Simulation summary

DFT-PBE predicts that chalcopyrite MgSiP2 has an E_form of -0.45 eV atom⁻¹.
r²SCAN+rVV10 gives CsBiFe2O5 [P4/mmm] a magnetic moment of 0.00 Bohr magnetons per atom.